Simulation summary

hydroxylated (101) face of α-cristobalite SiO2 with 4.9 OH nm⁻² present as single silanols, band of the bend of OH bonded to Hf and Si (one mode per cell) at the reacting site after the step Hf-O-H* + SiH(NMe2)3 → Hf-O-SiH(NMe2)2* + HNMe2 (earlier: HfCl4 binds at O-H and loses Cl as HCl, then H2O replaces the grafted group's Cl with OH, releasing HCl (three times)), 1.6 nm² supercell by r2SCAN+rVV10 (remark: the product may have lower forms) -> relative contribution of the named vibration to the band 73 %
pristine Si(001)(2×1), band of the bend of SiH bonded to C and two Si (mixed with the C-Si stretch of SiH2 bonded to C and Si; skeletal bend at C bonded to four Si; the 2nd highest in wavenumber of 3 such; one mode per cell) at the reacting site after the step Si2H6(g) → Si2H5* + H* (at the two atoms of one dimer (bare Si and bare C)), 2.4 nm² supercell by r2SCAN+rVV10 (remark: the product may have lower forms) -> relative contribution of the named vibration to the band 36 %
clean (0001) surface of ruthenium, band of the skeletal bend at C bonded to O and Ru (mixed with the skeletal bend at Ru bonded to C and 9 Ru; 2 modes per cell) at the reacting site after the step W(CO)6 → W(CO)5* + CO*, 1.0 nm² supercell by r2SCAN+rVV10 (remark: the product may have lower forms) -> relative contribution of the named vibration to the band 71 %
(0001) surface of β-Si3N4 bearing 6.0 NH2 and 6.0 NH per square nanometer, band of the skeletal bend at CH bonded to two C (mixed with the C-C stretch of CH bonded to two C; the highest in wavenumber of 3 such; 2 modes per cell) at the reacting site after the step N-H* + SiPh(OMe)3 → N-SiPh(OMe)2* + MeOH, 1.5 nm² supercell by r2SCAN+rVV10 (remark: the product may have lower forms) -> relative contribution of the named vibration to the band 43 %
bare (-111) surface of monoclinic ZrO2, band of the skeletal bend at N bonded to two C and two Zr (mixed with the rock of CH3 bonded to N; the higher in wavenumber of 2 such; one mode per cell) at the reacting site after the step SiMe3(NMe2) → SiMe3* + NMe2*, 1.3 nm² supercell by r2SCAN+rVV10 (remark: the product may have lower forms) -> relative contribution of the named vibration to the band 59 %
amorphous InGaZnO4 with 6.9 OH per nm², band of the umbrella of CH3 bonded to C (2 modes per cell) at the reacting site before the step O-AlMe(OiPr)* + H2O → O-Al(OH)(OiPr)* + CH4 (earlier: AlMe2(OiPr) monomer binds at O-H and loses Me as CH4), 1.2 nm² cell by r2SCAN+rVV10 (remark: one small patch, and a learned potential made the glass) -> relative contribution of the named vibration to the band 75 %